HSE06+D3 run on Si₄SOSe₆ in #8 (remark: doubtful: the cell and its end members may not have kept one structure) finished: ΔE_mix vs. C2/m Si₂SSe₃ and C2/m Si₂OSe₃ = -3.867 meV atom⁻¹